We ran PBEsol on nitrogen replacing oxygen (N_O) (next to 2 Ta) in Nb4TaSr2O9 [P4/mmm] (1 in every 18 substituted) and found that its substitution energy is 2.4 eV.